DFT results

- CoSi2 (Fm-3m), cleavage through a sheet of B on Si sites in the (111) plane, fluorite-type structure, 2.05 B per nm² or 1 per 4 primitive cells of the plane, neutral cell, cut between atomic planes 1.53 Å apart, with Si outermost on both sides: r2SCAN+rVV10 on r2SCAN geometries (remark: not checked against measurements) segregation energy per B atom from the bulk to the relaxed fracture surface (negative for an embrittler) -0.53 eV, relative change in relaxed cleavage energy compared with the pristine crystal -4.5 %, energy per unit cross-sectional area to cleave into two relaxed surfaces 3.67 J m-2